## pilsenite (Bi4Te3), Pt(Bi) (6-fold site), 1-in-16 replacement
AM05 results
substitution energy: 0.79 eV

## Al3CoRhIr (#99), Ag(Ir), 1-in-4 replacement
hybrid DFT (HSE06) results
remark: doubtful
substitution energy: 2.59 eV